DFT results

| formula | case | theory | remark | m*$_{opt}$ along a (rigid-band model of the undoped host at the same electron density) [m0] | rigid-band optical effective mass of the undoped host along the b axis at the same electron density [m0] | optical effective mass along the c axis (undoped host, rigid bands, same electron concentration) [m0] |
|---|---|---|---|---|---|---|
| Nb-doped MgZnO$_{2}$ (Pmc2₁), 6.25% Nb_Zn, 1.3×10²¹ cm⁻³ | ordered alloy supercell, periodic charge-neutral doping, pristine r2SCAN lattice constants, SOC not included | TASK on r²SCAN geometries | the same calculation in HSE06 missed its lab check | 0.502 | 0.531 | 0.513 |
| In-doped MgZnO$_{2}$ (Pmc2₁), 12.5% In_Mg, 2.6×10²¹ cm⁻³ | ordered alloy supercell, periodic charge-neutral doping, pristine r2SCAN lattice constants, SOC not included | TASK on r²SCAN geometries | the same calculation in HSE06 missed its lab check | 0.585 | 0.621 | 0.593 |